ordered HfS$_{0.5}$Se$_{1.5}$ [P3m1, no. 156]
functional: MACE-MPA-0+D3(BJ) (machine-learned potential)
cell volume per atom: 23.3 Å³ per atom